Computed values

crystal	system	method	remark	result
Ti_3/(2×2)-O/Ru(0001) (θ_O = 0.25 ML, O at hcp sites)	lowest-energy motif found, surface reactions not excluded	r²SCAN+rVV10	it reacts with the surface, and a lower structure may well be missing; the slab's magnetism may be an artefact	shortest Ti-Ti distance in the cluster 2.83 angstrom; shortest distance to a surface O atom 1.77 angstrom; Q_Bader of the cluster 5.34 e; Hirshfeld net spin population N↑ − N↓ of the cluster 0.0 μ_B; cluster–support adhesion energy, E_adh (gas-phase cluster fixed in the adsorbed geometry as reference, positive for binding) 20.11 eV
amorphous InGaZnO₄ with one O atom replaced by Cl	at an O site originally bonded to In at 2.06 Å, Zn at 2.16 Å, In at 2.21 Å, In at 2.24 Å, Fermi level at the conduction band minimum, against ½Cl2 and ½O2	HSE06 (relaxed in HSE06)	a learned potential made the glass; not checked against measurements; one site in one model; the ion has left its site, so it's more like an interstitial near a neutral vacancy; includes a lasting rearrangement of the glass	defect formation energy, q = -1 2.60 eV